First-principles data

When the aqueous oxidation of the Si-C bond of Si(OH)3-CH3 (a cluster model of a low-k organosilicate) by H2SO5 (3 further explicit waters, etchant at 1 mol/L, its parts already together, multistep oxidation) is calculated with ωB97M-V/SMD//B3LYP-D4 (remark: this method missed its lab check), the ΔG of the reactant complex vs. separated reactants (25 °C) is 12.5 kJ mol⁻¹, the G(TS1) − ΣG(isolated reactants) at 25 °C (Si–O bond formation and 2 H transfers) is 73.9 kJ mol⁻¹, the ΔG of the adduct intermediate with respect to the separate reactants at 25 °C is 59.6 kJ mol⁻¹ and the Gibbs energy ΔG of the post-reactive complex relative to the reactants at infinite separation (25 °C) is -331.1 kJ mol⁻¹.

When splitting of Si(OH)3–CH3 (a cluster mimicking low-k organosilica) at the Si–C bond by H3PO4 under aqueous conditions (3 further explicit waters, etchant at 1 mol/L, dissociative path) is calculated with ωB97M-V/C-PCM//B3LYP-D4 (remark: this method missed its lab check), the ΔG of the reactant complex vs. separated reactants (25 °C) is 8.6 kJ mol⁻¹, the Gibbs energy of the first transition state relative to the separated reactants (Si-C breaks and 2 H transfers, 25 °C) is 172.9 kJ/mol, the ΔG of INT relative to isolated reactants at 25 °C (bond broken, vacated site empty) is 133.8 kJ mol⁻¹, the free energy of the second transition state (Si-O bond formation with 4 hydrogen transfers) with respect to the isolated reactants at 25 °C is 145.8 kJ mol⁻¹ and the Gibbs energy ΔG of the post-reactive complex relative to the reactants at infinite separation (25 °C) is -76.8 kJ mol⁻¹.

When HF-mediated Si–N bond breaking with H3O⁺ participation in the Si(NH2)3-NHSi(OH)3 cluster model of SiN_x in aqueous media (3 further explicit waters, etchant at 1 mol/L, its parts already together, associative path) is calculated with LC-ωPBE-D3(BJ)/SMD//B3LYP-D4 (remark: this method missed its lab check), the ΔG of the reactant complex vs. separated reactants (25 °C) is -38.4 kJ mol⁻¹, the ΔG‡(TS1) vs. separated reactants (Si–F formation, 25 °C) is -30.1 kJ mol⁻¹, the free-energy difference at 25 °C (first intermediate, an adduct, minus separated reactants) is -118.7 kJ mol⁻¹, the G_rel(TS2) at 25 °C (Si–O bond making, isolated reactants = 0) is -66.6 kJ mol⁻¹, the relative Gibbs energy of the adduct INT2 (25 °C, separated reactants as zero) is -79.6 kJ mol⁻¹ and the Gibbs free energy change for forming the third intermediate (adduct) from the isolated reactants at 25 °C is -98.7 kJ mol⁻¹.

We ran ωB97M-V/SMD//B3LYP-D4 on the oxidation of the Ga–P bond in the GaP cluster model Ga(OH)2(H2O)-PH2 by H2O2 in aqueous solution (3 further explicit waters, etchant at 1 mol/L, multistep oxidation) (remark: this method missed its lab check; includes the metal's uptake of water; the metal may hold too few waters) and found that its ΔG of the reactant complex vs. separated reactants (25 °C) is -5.5 kJ mol⁻¹, its Gibbs energy of the first intermediate relative to the separated reactants (with the bond whole and no new group other than water on the metal after the oxidant has split, 25 °C) is -316.5 kJ/mol, its G_rel(TS2) at 25 °C (Ga–O bond making, isolated reactants = 0) is -301.0 kJ mol⁻¹, its Gibbs energy of the second intermediate relative to the separated reactants (with the bond whole and a new group other than water on the metal after the oxidant has split, 25 °C) is -313.9 kJ/mol and its Gibbs energy ΔG of the post-reactive complex relative to the reactants at infinite separation (25 °C) is -341.1 kJ mol⁻¹.

When the aqueous cleavage of the Si-O bond of Si((CH2)3NH2)(OH)2-OSiH3 (a cluster model of a low-k film or a silane's monolayer) by F⁻ (3 further explicit waters, etchant at 1 mol/L, associative path) is calculated with LC-ωPBE-D3(BJ)/SMD//B3LYP-D4 (remark: this method missed its lab check), the ΔG of the reactant complex vs. separated reactants (25 °C) is 25.7 kJ mol⁻¹, the ΔG‡(TS1) vs. separated reactants (Si–F formation, 25 °C) is 69.8 kJ mol⁻¹, the ΔG of the adduct intermediate with respect to the separate reactants at 25 °C is 59.8 kJ mol⁻¹, the Gibbs free energy of TS2 (Si–O bond cleavage) relative to the separated reactants at 25 °C is 84.8 kJ mol⁻¹ and the Gibbs energy ΔG of the post-reactive complex relative to the reactants at infinite separation (25 °C) is 49.0 kJ mol⁻¹.

We ran ωB97M-V/C-PCM//B3LYP-D4 on the aqueous cleavage of the Si-O bond of Si(OH)2(O⁻)-OSiH3 (a cluster model of SiO2 in an alkali) by F⁻ (3 further explicit waters, etchant at 1 mol/L, associative path) (remark: this method missed its lab check; continuum solvation is poor at so high a charge) and found that its ΔG of the reactant complex vs. separated reactants (25 °C) is 1.5 kJ mol⁻¹, its ΔG‡(TS1) vs. separated reactants (Si–F formation, 25 °C) is 49.5 kJ mol⁻¹, its ΔG of the adduct intermediate with respect to the separate reactants at 25 °C is 41.2 kJ mol⁻¹, its Gibbs free energy of TS2 (Si–O bond cleavage) relative to the separated reactants at 25 °C is 48.8 kJ mol⁻¹ and its Gibbs energy ΔG of the post-reactive complex relative to the reactants at infinite separation (25 °C) is 10.9 kJ mol⁻¹.

When Si–O bond cleavage in the silicon oxynitride cluster model Si(NH2)3-OSiH3 by OH⁻ in aqueous solution (3 further explicit waters, etchant at 1 mol/L, associative path) is calculated with ωB97M-V/SMD//B3LYP-D4 (remark: this method missed its lab check), the ΔG of the reactant complex vs. separated reactants (25 °C) is 32.3 kJ mol⁻¹, the first transition-state free energy with respect to infinitely separated reactants (silicon–oxygen bond formation and hydrogen transfer, 25 °C) is 66.7 kJ mol⁻¹, the ΔG of the adduct intermediate with respect to the separate reactants at 25 °C is 21.0 kJ mol⁻¹, the Gibbs free energy of TS2 (Si–O bond cleavage) relative to the separated reactants at 25 °C is 45.2 kJ mol⁻¹ and the Gibbs energy ΔG of the post-reactive complex relative to the reactants at infinite separation (25 °C) is -8.9 kJ mol⁻¹.

We ran ωB97M-V/SMD//B3LYP-D4 on the aqueous cleavage of the Ta-O bond of TaO(OH)2-OTaO(OH)2 (a cluster model of Ta2O5) by NH2OH (by its O) (3 further explicit waters, etchant at 1 mol/L, a path on which the metal first binds the new group) (remark: this method missed its lab check; includes the metal's uptake of water; the metal may hold too few waters; forms with a further bridge, which can be much lower, were left out) and found that its ΔG of the reactant complex vs. separated reactants (25 °C) is -54.4 kJ mol⁻¹, its first transition-state free energy with respect to infinitely separated reactants (tantalum–oxygen bond formation and hydrogen transfer, 25 °C) is -42.0 kJ mol⁻¹, its Gibbs free energy at 25 °C of intermediate Int1 (after the metal binds a new ligand other than water, before bond cleavage) referenced to the infinitely separated reactants is -82.0 kJ mol⁻¹, its Gibbs free energy of the second transition state (H transfer) relative to the separated reactants at 25 °C is -59.7 kJ mol⁻¹, its G_rel of intermediate 2 after coordination of a new non-water ligand to the metal and before bond cleavage (25 °C, reference: separated reactants) is -63.2 kJ mol⁻¹ and its relative Gibbs energy of TS3 (Ta-O scission, 25 °C, separated reactants = 0) is -28.9 kJ mol⁻¹.

When the Si(GeH3)(OH)2-H + HO2⁻ reaction (Si-H oxidation in water, cluster model of SiGe) (3 further explicit waters, etchant at 1 mol/L, multistep oxidation) is calculated with LC-ωPBE-D3(BJ)/SMD//B3LYP-D4 (remark: this method missed its lab check), the ΔG of the reactant complex vs. separated reactants (25 °C) is -11.2 kJ mol⁻¹, the ΔG‡(TS1) vs. separated reactants (Si–O formation, 25 °C) is 25.3 kJ mol⁻¹, the ΔG of the adduct intermediate with respect to the separate reactants at 25 °C is 6.4 kJ mol⁻¹, the ΔG‡ of TS2 measured from the separated reactants at 25 °C (H–O formation with Si–H and O–O scission) is 73.8 kJ mol⁻¹ and the Gibbs energy ΔG of the post-reactive complex relative to the reactants at infinite separation (25 °C) is -457.2 kJ mol⁻¹.

We ran PBE0-D3(BJ)/SMD//B3LYP-D4 on the wet-etch step in which aqueous OH⁻ breaks the Si-H bond of SiGe (modeled as the cluster Si(GeH3)3-H) (3 further explicit waters, etchant at 1 mol/L, associative path) (remark: this method missed its lab check) and found that its ΔG of the reactant complex vs. separated reactants (25 °C) is 31.3 kJ mol⁻¹, its ΔG‡(TS1) vs. separated reactants (Si–O formation, 25 °C) is 59.4 kJ mol⁻¹, its free-energy difference at 25 °C (first intermediate, an adduct, minus separated reactants) is 33.8 kJ mol⁻¹, its Gibbs free energy of TS2 (Si–H bond cleavage) relative to the separated reactants at 25 °C is 78.2 kJ mol⁻¹, its Gibbs free energy of the second intermediate (bond cleaved, new group on the central atom) relative to the separated reactants at 25 °C is 62.0 kJ mol⁻¹ and its Gibbs energy ΔG of the post-reactive complex relative to the reactants at infinite separation (25 °C) is -48.7 kJ mol⁻¹.

We ran ωB97M-V/C-PCM//B3LYP-D4 on the wet-etch step in which aqueous OH⁻ breaks the Si-Ge bond of the SiGe cluster model SiH(GeH3)2-GeH3 (3 further explicit waters, etchant at 1 mol/L, associative path) (remark: this method missed its lab check) and found that its ΔG of the reactant complex vs. separated reactants (25 °C) is 43.5 kJ mol⁻¹, its ΔG‡(TS1) vs. separated reactants (Si–O formation, 25 °C) is 42.8 kJ mol⁻¹, its free-energy difference at 25 °C (first intermediate, an adduct, minus separated reactants) is 17.0 kJ mol⁻¹, its Gibbs free energy of the second intermediate (bond cleaved, new group on the central atom) relative to the separated reactants at 25 °C is 16.4 kJ mol⁻¹, its Gibbs free energy change at 25 °C from the isolated reactants to the third transition state (transfer of hydrogen) is 20.1 kJ mol⁻¹ and its Gibbs energy ΔG of the post-reactive complex relative to the reactants at infinite separation (25 °C) is -44.9 kJ mol⁻¹.

When Si–N bond cleavage in Si(NH2)3-NHCH3 (a cluster model of SiCN) by F⁻ in aqueous solution (3 further explicit waters, etchant at 1 mol/L, associative path) is calculated with r2SCAN-D4/SMD//B3LYP-D4 (remark: this method missed its lab check), the ΔG of the reactant complex vs. separated reactants (25 °C) is 19.2 kJ mol⁻¹, the ΔG‡(TS1) vs. separated reactants (Si–F formation, 25 °C) is 66.3 kJ mol⁻¹, the free-energy difference at 25 °C (first intermediate, an adduct, minus separated reactants) is 42.5 kJ mol⁻¹, the relative Gibbs energy of the adduct INT2 (25 °C, separated reactants as zero) is 24.2 kJ mol⁻¹, the relative Gibbs energy of TS3 (Si-N scission, 25 °C, separated reactants = 0) is 47.7 kJ mol⁻¹ and the Gibbs energy ΔG of the post-reactive complex relative to the reactants at infinite separation (25 °C) is -10.0 kJ mol⁻¹.

We ran r2SCAN-D4/SMD//B3LYP-D4 on the aqueous cleavage of the Si-H bond of Si(OSiH3)3-H (a cluster model of silicon's native oxide) by NH2O⁻ (3 further explicit waters, etchant at 1 mol/L, associative path) (remark: this method missed its lab check) and found that its ΔG of the reactant complex vs. separated reactants (25 °C) is 32.8 kJ mol⁻¹, its free-energy difference at 25 °C (first intermediate, an adduct, minus separated reactants) is -10.6 kJ mol⁻¹, its G_rel of the second TS (H transfer and Si–O bond formation, 25 °C, zero at the isolated reactants) is 24.3 kJ mol⁻¹, its relative Gibbs energy of the adduct INT2 (25 °C, separated reactants as zero) is 16.5 kJ mol⁻¹, its Gibbs energy of the third transition state relative to the separated reactants (Si-H breaks and H transfer, 25 °C) is 27.9 kJ/mol and its Gibbs energy ΔG of the post-reactive complex relative to the reactants at infinite separation (25 °C) is -91.9 kJ mol⁻¹.

When the aqueous cleavage of the Si-B bond of SiH2(OH)-BH3⁻ (a cluster model of boron-doped silicon) by HF2⁻ (3 further explicit waters, etchant at 1 mol/L, direct path with no adduct) is calculated with PBE0-D3(BJ)/SMD//B3LYP-D4 (remark: this method missed its lab check; continuum solvation is poor at so high a charge), the ΔG of the reactant complex vs. separated reactants (25 °C) is 23.6 kJ mol⁻¹, the free energy of TS1 (H transfer) relative to isolated reactants at 25 °C is 107.8 kJ mol⁻¹, the G(intermediate) − G(separated reactants) with the bond still intact at 25 °C is 57.0 kJ mol⁻¹, the Gibbs energy of the second transition state relative to the separated reactants (Si-F forms and Si-B breaks, 25 °C) is 65.9 kJ/mol and the Gibbs energy ΔG of the post-reactive complex relative to the reactants at infinite separation (25 °C) is -74.2 kJ mol⁻¹.

When the oxidative reaction of H2O2 with the Ge–H bond of GeH(SiH3)(OH)–H (a molecular model of SiGe) in aqueous medium (3 further explicit waters, etchant at 1 mol/L, one-step oxidation) is calculated with LC-ωPBE-D3(BJ)/SMD//B3LYP-D4 (remark: this method missed its lab check), the ΔG of the reactant complex vs. separated reactants (25 °C) is 24.9 kJ mol⁻¹, the free energy of activation relative to isolated reactants at 25 °C for germanium–oxygen and hydrogen–oxygen bond formation with germanium–hydrogen and oxygen–oxygen bond cleavage and transfer of 4 H is 186.9 kJ mol⁻¹ and the Gibbs energy ΔG of the post-reactive complex relative to the reactants at infinite separation (25 °C) is -362.2 kJ mol⁻¹.

When the aqueous cleavage of the In-O bond of In(OH)2(H2O)-OSn(OH)3 (a cluster model of an oxide of In, Ga, Zn or Sn, such as IGZO or ITO) by HF2⁻ (3 further explicit waters, etchant at 1 mol/L, a path on which the metal first binds the new group) is calculated with PBE0-D3(BJ)/SMD//B3LYP-D4 (remark: this method missed its lab check; includes the metal's uptake of water; the metal may hold too few waters; forms with a further bridge, which can be much lower, were left out), the ΔG of the reactant complex vs. separated reactants (25 °C) is -58.2 kJ mol⁻¹, the ΔG‡(TS1) vs. separated reactants (In–F formation, 25 °C) is -34.0 kJ mol⁻¹, the Gibbs free energy at 25 °C of intermediate Int1 (after the metal binds a new ligand other than water, before bond cleavage) referenced to the infinitely separated reactants is -87.9 kJ mol⁻¹, the G_rel(TS2) at 25 °C (In–F bond making, isolated reactants = 0) is -59.4 kJ mol⁻¹, the G_rel of intermediate 2 after coordination of a new non-water ligand to the metal and before bond cleavage (25 °C, reference: separated reactants) is -86.8 kJ mol⁻¹ and the Gibbs energy ΔG of the post-reactive complex relative to the reactants at infinite separation (25 °C) is -65.1 kJ mol⁻¹.

When the wet-etch step in which aqueous OH⁻ breaks the Si-O bond of the SiO2 cluster model Si(OSiH3)2(OH)-OSiH3 (3 further explicit waters, etchant at 1 mol/L, associative path) is calculated with LC-ωPBE-D3(BJ)/SMD//B3LYP-D4 (remark: this method missed its lab check), the ΔG of the reactant complex vs. separated reactants (25 °C) is -19.7 kJ mol⁻¹, the G(TS1) − ΣG(isolated reactants) at 25 °C (Si–O bond formation and 2 H transfers) is 54.1 kJ mol⁻¹, the ΔG of the adduct intermediate with respect to the separate reactants at 25 °C is 4.1 kJ mol⁻¹, the Gibbs free energy of TS2 (Si–O bond cleavage) relative to the separated reactants at 25 °C is 35.1 kJ mol⁻¹ and the Gibbs energy ΔG of the post-reactive complex relative to the reactants at infinite separation (25 °C) is -5.8 kJ mol⁻¹.

When the aqueous cleavage of the Ga-As bond of GaCl2(H2O)-AsH2 (a cluster model of GaAs) by HCl (3 further explicit waters, etchant at 1 mol/L, its parts already together, a path on which the metal first binds the new group) is calculated with ωB97M-V/C-PCM//B3LYP-D4 (remark: this method missed its lab check; includes the metal's uptake of water; the metal may hold too few waters), the ΔG of the reactant complex vs. separated reactants (25 °C) is 6.3 kJ mol⁻¹, the ΔG‡(TS1) vs. separated reactants (Ga–Cl formation, 25 °C) is 47.4 kJ mol⁻¹, the Gibbs free energy at 25 °C of intermediate Int1 (after the metal binds a new ligand other than water, before bond cleavage) referenced to the infinitely separated reactants is -15.0 kJ mol⁻¹, the Gibbs free energy of the second transition state (H transfer) relative to the separated reactants at 25 °C is 38.4 kJ mol⁻¹, the G_rel of intermediate 2 after coordination of a new non-water ligand to the metal and before bond cleavage (25 °C, reference: separated reactants) is 19.0 kJ mol⁻¹ and the Gibbs energy ΔG of the post-reactive complex relative to the reactants at infinite separation (25 °C) is -31.2 kJ mol⁻¹.

We ran ωB97M-V/SMD//B3LYP-D4 on NH3-mediated Al–O bond hydrolysis in Al(OH)2(H2O)–OAl(OH)2(H2O) (Al2O3 cluster model) in water (3 further explicit waters, etchant at 1 mol/L, hydrolysis) (remark: this method missed its lab check; includes the metal's uptake of water; the metal may hold too few waters; forms with a further bridge, which can be much lower, were left out) and found that its ΔG of the reactant complex vs. separated reactants (25 °C) is -36.5 kJ mol⁻¹, its free energy change from the separate reactants to the Al-O bond-breaking transition state at 25 °C is 1.8 kJ mol⁻¹ and its Gibbs energy ΔG of the post-reactive complex relative to the reactants at infinite separation (25 °C) is -17.8 kJ mol⁻¹.

When the aqueous cleavage of the Si-O bond of Si(OH)3-OAl(OH)3⁻ (a cluster model of a silicate of Al) by HF2⁻ (3 further explicit waters, etchant at 1 mol/L, associative path) is calculated with ωB97M-V/C-PCM//B3LYP-D4 (remark: this method missed its lab check; continuum solvation is poor at so high a charge; includes the metal's uptake of water; the metal may hold too few waters; forms with a further bridge, which can be much lower, were left out), the ΔG of the reactant complex vs. separated reactants (25 °C) is 6.0 kJ mol⁻¹, the ΔG‡(TS1) vs. separated reactants (Si–F formation, 25 °C) is 56.3 kJ mol⁻¹, the free-energy difference at 25 °C (first intermediate, an adduct, minus separated reactants) is 54.9 kJ mol⁻¹, the ΔG‡ of TS2 (2 H transfers) measured from the separated reactants at 25 °C is 58.8 kJ mol⁻¹, the relative Gibbs energy of the adduct INT2 (25 °C, separated reactants as zero) is 34.1 kJ mol⁻¹ and the relative Gibbs energy of TS3 (Si-O scission, 25 °C, separated reactants = 0) is 40.9 kJ mol⁻¹.

When the aqueous cleavage of the Si-O bond of Si(CH3)3-OSi(CH3)2(OSi(CH3)3) by OH⁻ (3 further explicit waters, etchant at 1 mol/L, associative path) is calculated with ωB97M-V/SMD//B3LYP-D4 (remark: this method missed its lab check), the ΔG of the reactant complex vs. separated reactants (25 °C) is 30.5 kJ mol⁻¹, the ΔG‡(TS1) vs. separated reactants (Si–O formation, 25 °C) is 79.5 kJ mol⁻¹, the ΔG of the adduct intermediate with respect to the separate reactants at 25 °C is 66.6 kJ mol⁻¹, the Gibbs free energy of TS2 (Si–O bond cleavage) relative to the separated reactants at 25 °C is 83.6 kJ mol⁻¹ and the Gibbs energy ΔG of the post-reactive complex relative to the reactants at infinite separation (25 °C) is 18.6 kJ mol⁻¹.

When the aqueous oxidation of the Si-Ge bond of Si(SiH3)2(OH)-GeH3 (a cluster model of SiGe) by H2O2 (3 further explicit waters, etchant at 1 mol/L, multistep oxidation) is calculated with ωB97M-V/C-PCM//B3LYP-D4 (remark: this method missed its lab check), the ΔG of the reactant complex vs. separated reactants (25 °C) is 23.7 kJ mol⁻¹, the free-energy difference at 25 °C (first intermediate, an adduct, minus separated reactants) is 79.8 kJ mol⁻¹, the Gibbs free energy of the second transition state (H transfer) relative to the separated reactants at 25 °C is 84.0 kJ mol⁻¹, the relative Gibbs energy of the adduct INT2 (25 °C, separated reactants as zero) is 71.5 kJ mol⁻¹, the Gibbs energy of the third transition state relative to the separated reactants (Ge-O forms, Si-Ge breaks, O-O breaks and 2 H transfers, 25 °C) is 89.0 kJ/mol and the Gibbs energy ΔG of the post-reactive complex relative to the reactants at infinite separation (25 °C) is -423.8 kJ mol⁻¹.

We ran DLPNO-CCSD(T)/CBS//B3LYP-D4 plus ωB97M-V/SMD solvation on the aqueous cleavage of the Si-Si bond of Si(SiH3)(PH2)(OH)-SiH3 (a cluster model of silicon with phosphorus) by HF2⁻ (3 further explicit waters, etchant at 1 mol/L, associative path) (remark: this method missed its lab check) and found that its ΔG of the reactant complex vs. separated reactants (25 °C) is 21.0 kJ mol⁻¹, its G(TS1) − ΣG(isolated reactants) at 25 °C (Si–F bond formation and 2 H transfers) is 61.0 kJ mol⁻¹, its ΔG of the adduct intermediate with respect to the separate reactants at 25 °C is 40.3 kJ mol⁻¹, its free energy of the second transition state (Si–Si bond breaking, 3 hydrogen transfers) with respect to the isolated reactants at 25 °C is 80.9 kJ mol⁻¹ and its Gibbs energy ΔG of the post-reactive complex relative to the reactants at infinite separation (25 °C) is -92.2 kJ mol⁻¹.

When aqueous Al-O scission with H3PO4 as the etching species (Al(OH)F(H2O)-OAl(OH)2(H2O) cluster for Al2O3) (3 further explicit waters, etchant at 1 mol/L, a path on which the metal first binds the new group) is calculated with r2SCAN-D4/SMD//B3LYP-D4 (remark: this method missed its lab check; includes the metal's uptake of water; the metal may hold too few waters; forms with a further bridge, which can be much lower, were left out), the ΔG of the reactant complex vs. separated reactants (25 °C) is -34.2 kJ mol⁻¹, the ΔG‡(TS1) vs. separated reactants (Al–O formation, 25 °C) is -11.8 kJ mol⁻¹, the ΔG of the intermediate vs. separated reactants (bond intact, new ligand other than H2O on the metal, 25 °C) is -73.0 kJ mol⁻¹, the relative Gibbs energy of TS2 (Al-O cleavage and H transfer, 25 °C, separated reactants = 0) is -27.3 kJ mol⁻¹ and the Gibbs energy ΔG of the post-reactive complex relative to the reactants at infinite separation (25 °C) is -43.2 kJ mol⁻¹.